First-principles data

- PdSeO4 in No. 15, T = 600 K: DFT (r2SCAN) median speed (heat carriers along the worst direction) 1.3 km/s, median lifetime (heat carriers along the worst direction) 2.9 ps
- Hg(OH)F in No. 19, T = 300 K: DFT (r2SCAN) median speed (heat carriers along the worst direction) 0.79 km/s, median lifetime (heat carriers along the worst direction) 9.7 ps
- InCrSe3 in No. 62, T = 600 K: r²SCAN+rVV10 median speed (heat carriers along the best direction) 1.5 km/s, median lifetime (heat carriers along the best direction) 12 ps
- SrGa2S4 in No. 66, T = 600 K: DFT (r2SCAN) median speed (heat carriers along the worst direction) 1.8 km/s, median lifetime (heat carriers along the worst direction) 7.4 ps
- Ga3AsSe3 in No. 8, T = 600 K: r²SCAN+rVV10 median speed (heat carriers along the worst direction) 1.4 km/s, median lifetime (heat carriers along the worst direction) 17 ps
- CuO in No. 87, T = 300 K: DFT (r2SCAN) median speed (heat carriers along the best direction) 2.7 km/s, median lifetime (heat carriers along the best direction) 22 ps
- δ-TaON, T = 300 K: DFT (r2SCAN) median speed (heat carriers along the best direction) 2.6 km/s, median lifetime (heat carriers along the best direction) 9.4 ps
- InTeI in No. 14, T = 300 K: r²SCAN+rVV10 median speed (heat carriers along the best direction) 0.85 km/s, median lifetime (heat carriers along the best direction) 8.9 ps
- RbAlSe2 in Fddd, at 300 K: r²SCAN+rVV10 median speed (heat carriers along the worst direction) 1.1 km/s, median lifetime (heat carriers along the worst direction) 6.8 ps
- PbHfS3 in No. 62, T = 300 K: r²SCAN+rVV10 median speed (heat carriers along the worst direction) 1.0 km/s, median lifetime (heat carriers along the worst direction) 26 ps
- Gd2Cl3 in No. 12, T = 600 K: r²SCAN+rVV10 median speed (heat carriers along the best direction) 1.4 km/s, median lifetime (heat carriers along the best direction) 6.8 ps
- GeSi2As3 in No. 12, T = 300 K: r²SCAN+rVV10 median speed (heat carriers along the best direction) 2.2 km/s, median lifetime (heat carriers along the best direction) 40 ps
- MnNbO4 in No. 12, T = 600 K: r²SCAN+U median speed (heat carriers along the worst direction) 2.0 km/s, median lifetime (heat carriers along the worst direction) 4.5 ps
- LaZnAsSe in No. 166, T = 300 K: r²SCAN+rVV10 median speed (heat carriers along the worst direction) 0.95 km/s, median lifetime (heat carriers along the worst direction) 96 ps
- ordered W0.5Mo0.5O2 in No. 65, T = 600 K: r²SCAN+U median speed (heat carriers along the worst direction) 2.4 km/s, median lifetime (heat carriers along the worst direction) 8.2 ps
- MnPS3 in No. 162, T = 600 K: r²SCAN+rVV10 median speed (heat carriers along the best direction) 2.9 km/s, median lifetime (heat carriers along the best direction) 5.6 ps